Computed values

Calculations on WFe$_3$Si$_2$ (P4/mmm) (+0.75% uniaxial deformation along [100]) with mTASK yield a mean density of states in a window of roughly ±0.2 eV centred on E$_F$ of 0.364 states/eV per atom.

With BEEF-vdW, we obtain for ordered Sc$_2$In$_{0.5}$Al$_{0.5}$ (P$\bar{6}$m2) (remark: without LO-TO splitting) a highest Γ-point phonon frequency of 276 cm^-1.

With DFT (LDA), we obtain for IrGeSe4 (P-1) a mean density of states in a window of roughly ±0.4 eV centred on E$_F$ of 0.605 states/eV per atom.

With r2SCAN+SOC, we obtain for RhBiS (P2$_1$3) a heat of formation of -0.47 eV atom⁻¹.

With DFT-PBEsol, we obtain for Y$_2$IrAgC (P4/mmm) a K$_0$ of 126 GPa.

Calculations on Sn$_3$Si$_2$Ge (Imm2) (-0.5% (001) biaxial strain) with PET-OMat-S+D3(BJ) (machine-learned potential) (remark: without LO-TO splitting) yield a highest Γ-point phonon frequency of 383 cm^-1.

Calculations on SnSi$_2$Ge$_3$ (Cm) (under biaxial strain of +2% in the (001) plane, other dimensions fixed) with LC-ωPBE yield a calculated E$_g$ (direct) of 5.320 eV.

With DFT-HSE06, we obtain for Ba$_3$OS$_2$ (P$\bar{3}$m1) (uniaxial ε_[1$\bar{1}$00] = +2.4%, ε$_⊥$ = 0) a calculated E$_g$ (direct) of 3.251 eV, an E(ε) − E(0) of 3.364 meV/atom and a uniaxial stress σ (positive in tension) of 1.517 GPa.